| compound | space group | functional | theoretical band gap [eV] |
|---|---|---|---|
| KCu3MnS4 | P-43m | HSEsol | 0.00 |